Relaxed structures from a DFT study of the reaction O-H* + SiH(NMe2)3 → O-SiH(NMe2)2* + HNMe2 (first ligand exchange) on hydroxylated monoclinic HfO2(001), with 7.6 bridging OH per nm²

They can include metastable forms, forms that only their symmetry keeps from distorting, and reference structures, such as a clean host or a free molecule. Many lattices were held, and may come from another functional. Learned potentials proposed many of the starting structures, and made any amorphous part.

A slab (4 C, 28 H, 32 Hf, 2 N, 72 O and 1 Si atoms), relaxed in r2SCAN+rVV10 with the first 36 atoms held:
139
Lattice="10.179 0 0 0 10.3684 0 0 0 30" pbc="T T F"
H 3.292 1.962 6
H 8.381 1.962 6.001
H 3.289 7.146 6
H 8.379 7.145 6
O 3.831 1.323 6.473
O 8.92 1.323 6.473
O 3.829 6.508 6.472
O 8.919 6.507 6.472
H 0.565 0.193 6.641
H 5.654 0.192 6.641
H 0.564 5.377 6.64
H 5.653 5.374 6.643
O 4.339 3.886 6.775
O 9.429 3.885 6.775
O 4.34 9.069 6.774
O 9.429 9.069 6.774
O 1.188 0.791 7.1
O 6.277 0.791 7.099
O 1.187 5.975 7.099
O 6.276 5.973 7.1
Hf 2.993 4.966 7.691
Hf 8.083 4.966 7.691
Hf 2.994 10.15 7.691
Hf 8.083 10.15 7.691
Hf 5.069 2.405 7.925
Hf 10.159 2.406 7.925
Hf 5.069 7.59 7.924
Hf 10.158 7.59 7.924
O 1.733 3.438 8.218
O 6.823 3.437 8.218
O 1.733 8.621 8.218
O 6.823 8.621 8.218
O 3.591 1.225 9.029
O 8.681 1.225 9.029
O 3.591 6.409 9.028
O 8.681 6.409 9.028
O 4.034 3.887 9.304
O 9.122 3.887 9.306
O 4.038 9.072 9.303
O 9.121 9.074 9.311
O 5.901 1.648 9.833
O 0.806 1.653 9.838
O 0.809 6.835 9.835
O 5.899 6.834 9.833
Hf 2.466 2.769 10.193
Hf 7.554 2.771 10.197
Hf 2.465 7.958 10.193
Hf 7.55 7.96 10.199
Hf 4.696 5.399 10.648
Hf 9.785 5.401 10.649
Hf 4.705 0.213 10.654
Hf 9.783 0.219 10.655
O 1.298 4.261 10.932
O 6.39 4.265 10.934
O 1.307 9.465 10.918
O 6.397 9.452 10.946
O 3.131 1.325 11.595
O 8.214 1.328 11.602
O 3.127 6.509 11.589
O 8.215 6.513 11.594
O 3.616 3.834 11.859
O 8.708 3.832 11.864
O 3.626 9.019 11.852
O 8.711 9.026 11.876
O 0.345 0.887 12.547
O 5.446 0.889 12.54
O 0.342 6.062 12.529
O 5.446 6.078 12.524
Hf 2.048 4.943 12.799
Hf 7.145 4.95 12.804
Hf 2.051 10.126 12.798
Hf 7.16 10.14 12.832
Hf 4.292 7.585 13.25
Hf 4.269 2.39 13.258
Hf 9.364 2.401 13.273
Hf 9.368 7.582 13.262
O 0.899 8.622 13.542
O 0.859 3.495 13.618
O 5.941 3.499 13.602
O 5.976 8.671 13.604
O 2.721 6.453 14.145
O 2.683 1.275 14.16
O 7.807 1.291 14.182
O 7.791 6.474 14.161
O 3.163 3.941 14.417
O 8.25 3.962 14.416
O 3.181 9.127 14.397
O 8.286 9.149 14.47
O 4.957 1.771 15.246
O 10.084 6.93 15.242
O 4.983 6.956 15.249
O 10.046 1.813 15.311
Hf 1.666 2.77 15.531
Hf 6.735 2.764 15.51
Hf 1.692 7.913 15.469
Hf 6.762 7.941 15.522
Hf 3.724 0.207 15.762
Hf 3.752 5.388 15.764
Hf 8.815 5.402 15.78
Hf 8.844 0.244 15.863
O 0.543 9.593 16.115
O 0.474 4.407 16.334
O 5.569 4.407 16.315
O 5.544 9.591 16.294
H 1.124 10.22 16.598
H 6.175 10.304 16.582
O 7.311 1.235 16.678
O 2.377 1.288 16.707
H 1.103 5.046 16.739
H 6.206 5.075 16.679
O 7.382 6.405 16.677
O 2.387 6.452 16.691
O 2.924 3.838 16.976
O 8.021 3.805 16.961
O 2.904 9.003 16.954
O 8.008 8.962 16.975
H 8.651 3.176 17.327
H 3.484 3.177 17.393
H 3.469 8.348 17.376
H 10.018 7.33 17.82
N 9.345 0.261 18.473
Si 8.191 9.259 18.562
H 0.884 9.367 18.559
H 9.3 5.971 18.721
H 1.213 0.717 18.754
H 7.907 1.776 18.824
C 9.725 6.984 18.816
H 9.611 2.289 18.981
C 0.506 10.287 18.999
C 8.895 1.478 19.173
H 6.971 9.729 19.254
H 0.46 6.909 19.423
N 8.756 7.892 19.392
H 0.474 10.159 20.09
H 8.865 1.329 20.262
H 7.766 6.467 20.589
C 8.244 7.454 20.674
H 7.5 8.16 21.051
H 9.046 7.376 21.422

A slab (4 C, 28 H, 32 Hf, 2 N, 72 O and 1 Si atoms), relaxed in r2SCAN+rVV10 with the first 36 atoms held:
139
Lattice="10.179 0 0 0 10.3684 0 0 0 30" pbc="T T F"
H 3.292 1.962 6
H 8.381 1.962 6.001
H 3.289 7.146 6
H 8.379 7.145 6
O 3.831 1.323 6.473
O 8.92 1.323 6.473
O 3.829 6.508 6.472
O 8.919 6.507 6.472
H 0.565 0.193 6.641
H 5.654 0.192 6.641
H 0.564 5.377 6.64
H 5.653 5.374 6.643
O 4.339 3.886 6.775
O 9.429 3.885 6.775
O 4.34 9.069 6.774
O 9.429 9.069 6.774
O 1.188 0.791 7.1
O 6.277 0.791 7.099
O 1.187 5.975 7.099
O 6.276 5.973 7.1
Hf 2.993 4.966 7.691
Hf 8.083 4.966 7.691
Hf 2.994 10.15 7.691
Hf 8.083 10.15 7.691
Hf 5.069 2.405 7.925
Hf 10.159 2.406 7.925
Hf 5.069 7.59 7.924
Hf 10.158 7.59 7.924
O 1.733 3.438 8.218
O 6.823 3.437 8.218
O 1.733 8.621 8.218
O 6.823 8.621 8.218
O 3.591 1.225 9.029
O 8.681 1.225 9.029
O 3.591 6.409 9.028
O 8.681 6.409 9.028
O 4.034 3.888 9.305
O 9.122 3.887 9.306
O 4.036 9.072 9.304
O 9.122 9.074 9.309
O 5.9 1.648 9.834
O 0.807 1.652 9.837
O 0.81 6.834 9.834
O 5.899 6.833 9.833
Hf 2.465 2.77 10.194
Hf 7.554 2.771 10.196
Hf 2.464 7.958 10.194
Hf 7.551 7.959 10.198
Hf 4.696 5.4 10.649
Hf 4.703 0.213 10.654
Hf 9.784 0.218 10.653
Hf 9.785 5.4 10.651
O 1.297 4.262 10.934
O 6.39 4.265 10.934
O 1.306 9.462 10.922
O 6.395 9.452 10.942
O 3.129 1.325 11.595
O 8.214 1.327 11.599
O 3.126 6.509 11.592
O 8.214 6.512 11.595
O 3.616 3.835 11.86
O 8.708 3.832 11.864
O 3.624 9.018 11.856
O 8.711 9.023 11.869
O 0.346 0.887 12.546
O 5.445 0.89 12.539
O 0.343 6.064 12.531
O 5.444 6.078 12.526
Hf 2.049 4.944 12.803
Hf 7.144 4.951 12.803
Hf 2.05 10.125 12.801
Hf 7.157 10.138 12.824
Hf 4.269 2.391 13.259
Hf 9.365 2.4 13.272
Hf 4.287 7.583 13.254
Hf 9.369 7.584 13.262
O 0.858 3.496 13.617
O 5.94 3.501 13.602
O 0.894 8.628 13.555
O 5.973 8.667 13.599
O 2.686 1.274 14.16
O 7.803 1.291 14.176
O 2.717 6.454 14.153
O 7.792 6.472 14.165
O 3.163 3.941 14.418
O 8.249 3.961 14.416
O 3.178 9.124 14.407
O 8.281 9.153 14.447
O 4.959 1.774 15.249
O 10.081 6.935 15.248
O 10.048 1.811 15.305
O 4.989 6.949 15.253
Hf 1.668 2.767 15.532
Hf 6.736 2.771 15.511
Hf 1.683 7.918 15.491
Hf 6.767 7.934 15.512
Hf 3.728 0.208 15.763
Hf 8.829 0.247 15.844
Hf 3.75 5.389 15.769
Hf 8.827 5.394 15.78
O 0.533 9.605 16.136
O 0.483 4.412 16.331
O 5.574 4.413 16.32
O 5.556 9.594 16.28
H 1.116 10.242 16.607
H 6.191 10.292 16.59
O 2.376 1.284 16.705
O 7.333 1.253 16.676
H 1.109 5.045 16.749
H 6.21 5.069 16.699
O 7.419 6.416 16.696
O 2.395 6.459 16.7
O 8.008 8.96 16.934
O 2.925 3.834 16.975
O 8.026 3.806 16.966
O 2.909 9.012 16.967
H 3.476 3.174 17.405
H 8.619 3.157 17.357
H 3.464 8.349 17.389
H 9.971 7.855 18.286
Si 8.787 8.743 18.346
N 9.371 0.039 18.574
H 1.245 9.855 18.638
H 7.464 0.894 18.92
H 0.911 1.171 19.047
H 5.773 7.606 19.007
H 6.126 9.343 19
C 0.544 0.146 19.151
C 8.459 0.886 19.363
H 8.828 1.918 19.364
N 7.753 8.119 19.547
C 6.331 8.406 19.523
H 7.535 6.019 19.72
H 9.122 6.659 20.194
C 8.049 6.86 20.211
H 0.541 10.256 20.22
H 8.4 0.544 20.406
H 5.933 8.488 20.542
H 7.729 6.895 21.26

A slab (4 C, 28 H, 32 Hf, 2 N, 72 O and 1 Si atoms), relaxed in r2SCAN+rVV10 with the first 36 atoms held:
139
Lattice="10.179 0 0 0 10.3684 0 0 0 30" pbc="T T F"
H 3.292 1.962 6
H 8.381 1.962 6.001
H 3.289 7.146 6
H 8.379 7.145 6
O 3.831 1.323 6.473
O 8.92 1.323 6.473
O 3.829 6.508 6.472
O 8.919 6.507 6.472
H 0.565 0.193 6.641
H 5.654 0.192 6.641
H 0.564 5.377 6.64
H 5.653 5.374 6.643
O 4.339 3.886 6.775
O 9.429 3.885 6.775
O 4.34 9.069 6.774
O 9.429 9.069 6.774
O 1.188 0.791 7.1
O 6.277 0.791 7.099
O 1.187 5.975 7.099
O 6.276 5.973 7.1
Hf 2.993 4.966 7.691
Hf 8.083 4.966 7.691
Hf 2.994 10.15 7.691
Hf 8.083 10.15 7.691
Hf 5.069 2.405 7.925
Hf 10.159 2.406 7.925
Hf 5.069 7.59 7.924
Hf 10.158 7.59 7.924
O 1.733 3.438 8.218
O 6.823 3.437 8.218
O 1.733 8.621 8.218
O 6.823 8.621 8.218
O 3.591 1.225 9.029
O 8.681 1.225 9.029
O 3.591 6.409 9.028
O 8.681 6.409 9.028
O 4.034 3.888 9.304
O 9.122 3.887 9.305
O 4.037 9.072 9.303
O 9.122 9.074 9.31
O 5.9 1.649 9.834
O 0.806 1.653 9.837
O 0.809 6.834 9.834
O 5.898 6.835 9.833
Hf 2.465 2.769 10.193
Hf 7.554 2.771 10.196
Hf 2.465 7.958 10.193
Hf 7.55 7.96 10.198
Hf 4.696 5.399 10.648
Hf 9.785 5.4 10.65
Hf 4.704 0.212 10.654
Hf 9.783 0.218 10.654
O 1.297 4.261 10.932
O 6.39 4.265 10.932
O 1.306 9.464 10.918
O 6.398 9.454 10.942
O 3.13 1.324 11.595
O 8.213 1.327 11.601
O 3.126 6.509 11.59
O 8.213 6.512 11.595
O 3.615 3.834 11.858
O 8.708 3.832 11.863
O 3.625 9.018 11.851
O 8.711 9.024 11.872
O 0.344 0.886 12.547
O 5.444 0.886 12.542
O 0.341 6.061 12.53
O 5.443 6.074 12.525
Hf 2.048 4.943 12.8
Hf 7.144 4.949 12.802
Hf 2.049 10.124 12.797
Hf 7.16 10.139 12.829
Hf 4.267 2.39 13.257
Hf 9.364 2.4 13.272
Hf 4.291 7.584 13.25
Hf 9.367 7.582 13.262
O 0.896 8.622 13.544
O 0.858 3.496 13.618
O 5.941 3.498 13.598
O 5.98 8.663 13.595
O 2.72 6.452 14.148
O 2.681 1.274 14.158
O 7.806 1.29 14.181
O 7.79 6.471 14.165
O 3.163 3.941 14.416
O 8.248 3.961 14.413
O 3.179 9.124 14.397
O 8.288 9.15 14.46
O 4.954 1.775 15.246
O 10.083 6.93 15.247
O 10.046 1.814 15.309
O 4.987 6.952 15.25
Hf 1.665 2.772 15.531
Hf 6.735 2.766 15.505
Hf 1.685 7.913 15.478
Hf 6.766 7.938 15.517
Hf 3.722 0.208 15.756
Hf 3.751 5.389 15.764
Hf 8.819 5.398 15.779
Hf 8.84 0.245 15.858
O 0.542 9.596 16.118
O 0.476 4.41 16.336
O 5.572 4.408 16.315
O 5.544 9.592 16.262
H 1.122 10.229 16.594
H 6.181 10.3 16.551
O 7.307 1.237 16.674
O 2.377 1.289 16.705
H 1.103 5.045 16.749
H 6.207 5.066 16.695
O 7.409 6.416 16.693
O 2.394 6.458 16.695
O 2.925 3.839 16.975
O 8.02 3.8 16.956
O 2.911 9.007 16.957
O 7.989 8.977 16.955
H 8.637 3.176 17.349
H 3.489 3.178 17.388
H 3.476 8.339 17.358
N 9.371 0.208 18.478
Si 8.415 9.061 18.521
H 1.009 9.456 18.574
H 6.157 0.362 18.791
H 1.196 0.829 18.77
H 7.856 1.658 18.792
H 9.314 7.957 18.915
C 0.556 10.345 19.011
H 9.516 2.209 19.107
C 8.819 1.366 19.204
H 5.073 9.408 19.245
C 5.983 9.952 19.537
N 7.125 9.059 19.627
H 0.528 10.22 20.103
H 6.051 7.338 20.232
H 8.71 1.154 20.276
H 5.789 0.068 20.503
C 6.904 7.958 20.546
H 7.786 7.317 20.597
H 6.693 8.332 21.557

A slab (4 C, 28 H, 32 Hf, 2 N, 72 O and 1 Si atoms), relaxed in r2SCAN+rVV10 with the first 36 atoms held:
139
Lattice="10.179 0 0 0 10.3684 0 0 0 30" pbc="T T F"
H 3.292 1.962 6
H 8.381 1.962 6.001
H 3.289 7.146 6
H 8.379 7.145 6
O 3.831 1.323 6.473
O 8.92 1.324 6.473
O 3.829 6.508 6.472
O 8.919 6.507 6.472
H 0.565 0.193 6.641
H 5.654 0.192 6.641
H 0.564 5.377 6.64
H 5.653 5.374 6.643
O 4.339 3.886 6.775
O 9.429 3.885 6.775
O 4.34 9.07 6.774
O 9.429 9.07 6.774
O 1.188 0.791 7.1
O 6.277 0.791 7.099
O 1.187 5.975 7.099
O 6.276 5.973 7.1
Hf 2.993 4.966 7.691
Hf 8.083 4.966 7.691
Hf 2.994 10.15 7.691
Hf 8.083 10.15 7.691
Hf 5.069 2.406 7.925
Hf 10.158 2.406 7.924
Hf 5.069 7.59 7.924
Hf 10.158 7.59 7.924
O 1.733 3.438 8.218
O 6.823 3.437 8.218
O 1.733 8.621 8.218
O 6.823 8.621 8.218
O 3.591 1.225 9.029
O 8.681 1.225 9.029
O 3.592 6.409 9.028
O 8.681 6.409 9.028
O 4.034 3.887 9.304
O 9.122 3.887 9.305
O 4.038 9.072 9.303
O 9.121 9.074 9.311
O 5.901 1.649 9.834
O 0.806 1.654 9.838
O 0.809 6.835 9.835
O 5.899 6.834 9.833
Hf 2.466 2.769 10.193
Hf 7.554 2.771 10.197
Hf 2.465 7.958 10.193
Hf 7.55 7.96 10.199
Hf 4.696 5.399 10.648
Hf 9.785 5.4 10.649
Hf 4.705 0.212 10.655
Hf 9.784 0.219 10.655
O 1.298 4.261 10.932
O 6.39 4.265 10.933
O 1.307 9.466 10.917
O 6.397 9.452 10.946
O 3.131 1.325 11.595
O 8.214 1.328 11.601
O 3.127 6.509 11.589
O 8.215 6.513 11.593
O 3.617 3.834 11.858
O 8.708 3.832 11.863
O 3.627 9.019 11.851
O 8.711 9.026 11.877
O 0.345 0.886 12.548
O 5.446 0.888 12.541
O 0.341 6.06 12.531
O 5.445 6.077 12.524
Hf 2.049 4.943 12.799
Hf 7.144 4.95 12.803
Hf 2.051 10.126 12.798
Hf 7.161 10.14 12.833
Hf 4.293 7.585 13.25
Hf 4.269 2.39 13.258
Hf 9.364 2.401 13.272
Hf 9.368 7.582 13.261
O 0.901 8.619 13.539
O 0.86 3.495 13.617
O 5.942 3.498 13.6
O 5.977 8.671 13.605
O 2.722 6.453 14.145
O 2.683 1.275 14.16
O 7.808 1.292 14.181
O 7.791 6.474 14.16
O 3.164 3.942 14.417
O 8.25 3.962 14.413
O 3.182 9.127 14.396
O 8.287 9.148 14.472
O 4.956 1.771 15.246
O 10.083 6.931 15.243
O 10.046 1.817 15.312
O 4.983 6.957 15.25
Hf 1.666 2.772 15.531
Hf 6.735 2.764 15.508
Hf 1.692 7.912 15.469
Hf 6.762 7.943 15.524
Hf 3.724 0.207 15.761
Hf 3.752 5.388 15.764
Hf 8.815 5.402 15.776
Hf 8.847 0.245 15.862
O 0.548 9.596 16.105
O 0.473 4.409 16.335
O 5.57 4.408 16.312
O 5.545 9.592 16.293
H 1.127 10.223 16.589
H 6.176 10.307 16.578
O 7.309 1.233 16.675
O 2.378 1.29 16.706
H 1.103 5.05 16.736
H 6.207 5.078 16.674
O 7.382 6.405 16.675
O 2.386 6.452 16.692
O 2.925 3.838 16.976
O 8.02 3.806 16.957
O 2.905 9.003 16.953
O 8.008 8.963 16.981
H 8.656 3.182 17.319
H 3.486 3.176 17.389
H 3.469 8.349 17.376
H 9.939 7.283 17.833
N 9.358 0.282 18.441
H 0.866 9.348 18.55
Si 8.187 9.294 18.561
H 1.239 0.693 18.706
H 7.949 1.824 18.785
H 9.246 5.979 18.829
H 9.664 2.315 18.902
C 9.679 6.991 18.856
C 0.513 10.287 18.971
C 8.939 1.52 19.121
H 6.976 9.795 19.248
H 0.434 6.947 19.434
N 8.736 7.937 19.416
H 0.48 10.185 20.064
H 8.926 1.394 20.214
H 7.883 6.619 20.818
C 8.332 7.621 20.77
H 7.59 8.341 21.125
H 9.185 7.641 21.463

A slab (4 C, 28 H, 32 Hf, 2 N, 72 O and 1 Si atoms), relaxed in r2SCAN+rVV10 with the first 36 atoms held:
139
Lattice="10.179 0 0 0 10.3684 0 0 0 30" pbc="T T F"
H 3.292 1.962 6
H 8.381 1.962 6.001
H 3.289 7.146 6
H 8.379 7.145 6
O 3.831 1.323 6.473
O 8.92 1.324 6.473
O 3.829 6.508 6.472
O 8.919 6.507 6.472
H 0.565 0.193 6.641
H 5.654 0.192 6.641
H 0.564 5.377 6.64
H 5.653 5.374 6.643
O 4.339 3.886 6.775
O 9.429 3.885 6.775
O 4.34 9.07 6.774
O 9.429 9.07 6.774
O 1.188 0.791 7.1
O 6.277 0.791 7.099
O 1.187 5.975 7.099
O 6.276 5.973 7.1
Hf 2.993 4.966 7.691
Hf 8.083 4.966 7.691
Hf 2.994 10.15 7.691
Hf 8.083 10.15 7.691
Hf 5.069 2.406 7.925
Hf 10.158 2.406 7.924
Hf 5.069 7.59 7.924
Hf 10.158 7.59 7.924
O 1.733 3.438 8.218
O 6.823 3.437 8.218
O 1.733 8.621 8.218
O 6.823 8.621 8.218
O 3.591 1.225 9.029
O 8.681 1.225 9.029
O 3.592 6.409 9.028
O 8.681 6.409 9.028
O 4.025 3.885 9.324
O 9.128 3.889 9.306
O 4.035 9.072 9.295
O 9.123 9.067 9.305
O 0.82 1.636 9.82
O 5.904 1.652 9.824
O 0.82 6.818 9.817
O 5.895 6.834 9.84
Hf 2.456 2.774 10.21
Hf 7.554 2.775 10.191
Hf 2.465 7.955 10.187
Hf 7.555 7.952 10.197
Hf 4.7 0.221 10.641
Hf 9.785 0.215 10.647
Hf 4.693 5.398 10.662
Hf 9.794 5.404 10.652
O 6.391 4.268 10.926
O 6.396 9.456 10.919
O 1.298 4.258 10.965
O 1.279 9.42 10.951
O 3.127 1.329 11.603
O 8.218 1.329 11.59
O 3.122 6.517 11.607
O 8.227 6.508 11.595
O 3.619 9.027 11.822
O 3.608 3.846 11.924
O 8.714 3.838 11.859
O 8.711 9.023 11.872
O 0.377 0.932 12.487
O 5.443 0.894 12.512
O 0.389 6.12 12.515
O 5.442 6.071 12.53
Hf 7.142 4.942 12.801
Hf 2.055 4.953 12.847
Hf 2.062 10.147 12.794
Hf 7.137 10.126 12.799
Hf 9.368 2.386 13.245
Hf 4.273 7.603 13.229
Hf 4.28 2.365 13.308
Hf 9.374 7.576 13.281
O 0.845 3.529 13.631
O 5.947 3.492 13.583
O 5.961 8.667 13.572
O 0.812 8.776 13.683
O 7.803 1.267 14.149
O 2.662 1.259 14.193
O 2.715 6.47 14.207
O 7.793 6.453 14.151
O 3.199 9.127 14.34
O 8.265 3.926 14.417
O 8.241 9.115 14.437
O 3.172 3.917 14.566
O 5.025 1.719 15.207
O 10.117 1.664 15.202
O 10.086 6.912 15.235
O 5.001 6.964 15.207
Hf 6.764 2.724 15.482
Hf 1.606 2.76 15.536
Hf 1.676 8.042 15.505
Hf 6.763 7.953 15.519
Hf 3.679 0.175 15.828
Hf 8.809 0.191 15.788
Hf 8.822 5.392 15.768
Hf 3.845 5.457 15.76
O 5.561 4.337 16.222
O 5.537 9.581 16.273
O 0.379 4.254 16.355
O 0.314 9.485 16.449
O 7.503 1.306 16.715
O 7.472 6.48 16.688
H 6.143 10.184 16.749
O 2.561 1.555 16.772
H 6.129 4.859 16.822
O 2.263 6.435 16.755
O 2.736 9.113 16.819
O 7.926 3.862 16.997
O 7.912 9.037 17.008
H 1.017 9.907 16.977
H 0.691 4.632 17.263
H 8.469 3.171 17.388
O 2.877 4.108 17.368
H 8.495 8.387 17.41
H 3.444 3.388 17.68
H 4.243 5.861 17.664
Si 2.691 5.717 18.205
H 0.279 7.145 18.315
H 9.221 5.9 18.638
H 4.966 7.362 18.617
N 1.043 5.225 18.713
C 0.043 6.264 18.922
H 1.487 3.244 19.267
H 9.942 3.651 19.257
C 0.765 4.03 19.499
N 3.281 6.533 19.589
C 4.47 7.377 19.586
H 4.19 8.417 19.798
H 10.149 6.594 19.969
H 5.185 7.049 20.354
H 0.784 4.211 20.584
H 1.777 5.924 20.936
C 2.612 6.616 20.874
H 2.236 7.632 21.065
H 3.315 6.369 21.681
